Calculated properties

HSE06 gives Cu2SiSe3 (Imm2) a formation energy of -0.4 eV atom⁻¹.

LDA gives CaInO2I (C2/m) a formation energy of -2.2 eV atom⁻¹.

MS1 gives the mercury magnesium sulfide Hg3MgS4 (P-43m) a formation energy of -0.5 eV atom⁻¹.

r2SCAN+SOC predicts that SnSb2Te4 (R-3m) (remark: doubtful: it includes the strain energy of another functional's geometry) has a formation energy of -0.2 eV atom⁻¹. When SnSb2Te4 (R-3m) is measured, the formation enthalpy is -143.6 kJ/mol (298 K, EMF measurements).

rev-vdW-DF2 gives Zr2TiTe6 (C2/m) a formation energy of -0.9 eV atom⁻¹.

LAK predicts that AuNi2In (I-4m2) (remark: doubtful: it includes the strain energy of another functional's geometry) has a formation energy of 0.1 eV atom⁻¹.

PET-OMAD-S (machine-learned potential) predicts that RuAu intermetallic (P-3m1) has a formation energy of 0.2 eV atom⁻¹.

PBEsol predicts that HfCuAg intermetallic (I4mm) has a formation energy of -0.1 eV atom⁻¹.

PET-OMat-S (machine-learned potential) predicts that Sc2AlGaN4 (C2/m) has a formation energy of -1.3 eV atom⁻¹.

PBEsol predicts that HfTiNS (R3m) has a formation energy of -1.7 eV atom⁻¹.

PBEsol gives V2Ag3Zn intermetallic (P4/mmm) (remark: not the ground state; doubtful) a formation energy of 0.3 eV atom⁻¹.

MS-B86bl predicts that SrCa2LaRh intermetallic (P4/mmm) has a formation energy of -0.2 eV atom⁻¹.